Computed values

Task: estimate the r2SCAN result for a free-standing 1.01 nm diameter [0001] nanowire of NbSi2 (space group P6222) (36 atoms per repeat, as Nb12Si24, 300 K, current along the wire) (remark: not checked against measurements; partly reconstructed from the ideal cut; magnetic here, unlike the bulk, perhaps spuriously; functionals differ widely on its moments; its moments gain little, and may vanish with more k-points).
Answer: ballistic conductance Gb with EF shifted by -0.2 eV 2.61 G₀, ballistic conductance Gb with EF shifted by -0.1 eV 2.87 G₀, ballistic conductance Gb with EF shifted by +0.1 eV 3.73 G₀ and ballistic conductance Gb with EF shifted by +0.2 eV 3.43 G₀

Q: What does TASK give for a vacancy on the Ga site near the interface of SiO2 on both polar surfaces of GaN (5.9 Å into the GaN from interface 1, the Ga face, (0001), of GaN against SiO2, at a site bonded to 4 N) (remark: one site in one model; one charge is only metastable; the defect moves or rebonds away from this site; a broken-symmetry spin state; the same calculation in HSE06 missed its lab check)?
A: The thermodynamic charge-state transition energy (+2/+1) from the valence band top of GaN is -0.39 eV.

Task: estimate the r2SCAN result for AlP (space group F-43m) (in tension along [100], other stresses relaxed).
Answer: strain energy at 15% tensile strain 150.8 meV/atom, strain energy at 17.5% tensile strain 206.6 meV/atom, strain energy at 20% tensile strain 270.8 meV/atom, strain energy at 22.5% tensile strain 343.1 meV/atom, strain energy at 25% tensile strain 422.8 meV/atom and strain energy at 27.5% tensile strain 509.2 meV/atom

Q: What does r2SCAN with semicore states give for a Zn atom (bonded to 4 O at 1.87 to 2.12 Å) in a-Ga-Zn-O (cation ratio Ga:Zn = 1:5) (defect-free, quenched sample 7) (remark: such values missed their lab check; a learned potential made the glass)?
A: The ⁶⁷Zn quadrupole coupling C_Q (eQV_zz/h) is 25.3 MHz.

Q: What does HSE06+D3(BJ)//r2SCAN+rVV10 give for Sb_4 on hydroxylated monoclinic HfO2(-111) (2.3 terminal, 2.3 bridging OH per nm²) (unreacted with the surface) (remark: the same calculation in r2SCAN+rVV10 missed its lab check; the flat form isn't level)?
A: The energy of the heaped or upright form relative to the flat-lying form is -0.85 eV.

Q: What does r2SCAN give for F interstitial near the amorphous HfO2/amorphous InGaZn4O7 interface (1.9 Å into the amorphous HfO2 from interface 1, bonded to 3 Hf at charge +1, bonded to 4 Hf at charge -1, Fermi level at the VBM of amorphous InGaZn4O7, against F2 molecules) (remark: one site in one model; includes a wider rearrangement of the stack; the defect moves or rebonds away from this site; not checked against measurements)?
A: The ΔHf (q = +1) is -2.22 eV.

Task: estimate the r2SCAN+rVV10//rev-vdW-DF2 result for Rh(CH2CHCH2)3 adsorbed on Rh(111) precovered with 3.8 NH per nm² (1.57 nm² cell) (remark: the same calculation in rev-vdW-DF2 missed its lab check on clean surfaces; the slab's lower magnetic state isn't used).
Answer: adsorption energy, with more negative values meaning stronger binding -1.52 eV

Task: estimate the LAK on r2SCAN geometries result for an O atom (bonded to 3 In and 1 Zn; 3.52 Å from the defect) at two interstitial H from a split H2 (charge 0; as one H on metal and a hydroxyl; the metals nearest to either H are Zn at 1.7 Å, Zn at 2.0 Å, In at 2.5 Å, In at 2.6 Å and In at 2.6 Å) in a-InGaZnO (In:Ga:Zn = 5:1:3) (remark: such values missed their lab check; a learned potential made the glass; the sign means little, as η is near 1).
Answer: C_Q (e²qQ/h) of ¹⁷O 1.43 MHz

Q: What does r2SCAN give for an O atom (neighbours Zn at 1.88 Å (which has 5 O), Zn at 1.90 Å (4 O), In at 2.05 Å (5 O)) in amorphous In-Zn oxide (In:Zn = 2:1) (defect-free, quenched sample 8) (remark: not checked against measurements; a learned potential made the glass)?
A: The initial-state ΔBE(O 1s) vs. the O mean in the defect-free film is -0.75 eV.

Task: estimate the harmonic transition-state theory on r2SCAN+rVV10//rev-vdW-DF2 result for the dissociation of Co(CO)3(NO)* into Co(CO)2(NO)* and CO* on the Si-terminated CoSi2(111) slab precovered by N(CH3)2 at 2.7 per nm² (1.12 nm² cell) (remark: the same calculation in rev-vdW-DF2 missed its lab check on clean surfaces' barriers; any barrier to entering the layer is left out; DFT didn't follow the whole path; may be too fast, as any rise to the separated fragments isn't counted).
Answer: log10 of the unblocked reaction probability per gas-surface encounter at 300 °C (no blocking by the layer) -3.5

Task: estimate the r2SCAN molecular dynamics result for the recoil ejection of CuCl from the surface of Cl-modified Cu(100) (7.9 Cl nm⁻² added to the bare surface) (kick along the outward normal to the group CuCl as a whole with ligands that it shared with its neighbours, which has 8 Cu-Cu, 1 Cu-Cl and 3 Cl-Cu bonds to the surface and whose Cu lies 1.66 Å below the highest atom, 1.01 nm² cell at 0 K, one trajectory after a recoil of 6.533 eV).
Answer: ΔE_pot at 129.41 fs 3.26 eV, ΔE_pot at 154.88 fs 3.54 eV, ΔE_pot at 179.69 fs 3.61 eV, ΔE_pot at 212.71 fs 4.37 eV and ΔE_pot at 257.17 fs 4.63 eV

Task: estimate the r2SCAN result for an O atom (neighbours Ga at 1.86 Å (which has 4 O), Ga at 1.86 Å (5 O), Zn at 1.93 Å (4 O)) in amorphous InGaZnO4 (cooled at 3 K/ps) (defect-free, quenched sample 6) (remark: not checked against measurements; a learned potential made the glass).
Answer: initial-state ΔBE(O 1s) vs. the O mean in the defect-free film -0.11 eV